{"formula": "palladium beryllium phosphide (Pd₅Be₄P)", "sg": "Amm2, No. 38", "case": "(001) face", "xc": "RPBE", "adsorption energy of atomic hydrogen at the GGA-RPBE level [eV]": -0.39, "adsorption energy of atomic sulfur at the GGA-RPBE level [eV]": -1.67, "DFT-RPBE ΔΔE_ads(H − S) [eV]": 1.28}
{"formula": "Mg3Pt5B", "sg": "P-62m", "case": "(11-20) surface", "xc": "RPBE", "adsorption energy of atomic hydrogen at the GGA-RPBE level [eV]": -0.57}